At the DFT (PBEsol) level, triclinic Ga9PbPd2 in P1 (close pair) shows a d_min(Pb–Pb) of 3.297 angstrom.